V2AlC in P63/mmc, rhodium at the vanadium position (Rh_{V}) by DFT-r2SCAN => magnetic moment of Rh 0 μB, relaxation volume 2.1 Å³, shortest Rh-C distance 2.17 Å, shortest Rh-Al distance 2.57 Å